DFT results

GGA-PBEsol predicts that a (11-20) slab of CrIr in P-6m2 (film 6.6 angstroms in thickness) has a DOS within ~0.2 eV of EF of 1.103 states/eV per atom.
r²SCAN predicts that substitutional Al on the Sn site (Al_Sn) in orthorhombic strontium tin oxide in Pnma (on 1 of 8 sublattice sites) has a net magnetic moment of the simulation cell (spin only) of 0.999 μ_B and a largest local magnetic moment (spin contribution) of 0.148 μ_B.
HSE gives a sheet of Ca2MnBr6 a calculated max. energy gap near EF of 4.759 eV, a calculated electronic gap between occupied and empty levels of 4.759 eV and a largest local magnetic moment (spin contribution) of 4.683 μ_B.
HSE gives a neutral Zn vacancy in Ta2MoZn in P4/mmm (32-atom cell) a DOS within ~0.4 eV of EF of 0.406 states/eV per atom.
GGA-PBEsol gives substitutional Co on the Cu site (Co_Cu) in PdCu4Sb in F-43m (on 1 of 16 sublattice sites) a DOS within ~0.4 eV of EF of 0.500 states/eV per atom, a spin polarization near the Fermi level of -11.46 %, a net magnetic moment of the simulation cell (spin only) of 1.088 μ_B and a largest local magnetic moment (spin contribution) of 1.045 μ_B.
r²SCAN predicts that a (100) slab of Co2PdSi2 in P4/mbm (film 6.6 angstroms in thickness) has a DOS within ~0.2 eV of EF of 0.527 states/eV per atom, a spin polarization near the Fermi level of -0.51 % and a largest local magnetic moment (spin contribution) of 1.532 μ_B.
r²SCAN gives the (001) surface of Mg3ZnAl in C2/m (8.3 Å film) a surface energy γ of 0.83 J m⁻².
r2SCAN+rVV10 gives the (010) surface of Au4CuGa in Cmmm (10.9 Å film) a WF of 4.99 eV.